Simulation summary

Calculations on Si3 Ti3 V2 [P6₃/mcm] (ion: V, by: vacancy, directions: 1) with a learned potential (on structures that it relaxed and DFT didn't) yield an activation energy for vanadium migration by the vacancy mechanism along the most favourable path, from a machine-learned interatomic potential of 1.93 eV.